Computed values

We ran r2SCAN on CrErB4 in Pbam, #55 and found that its Fermi-level density of states is 0.036 per eV per atom.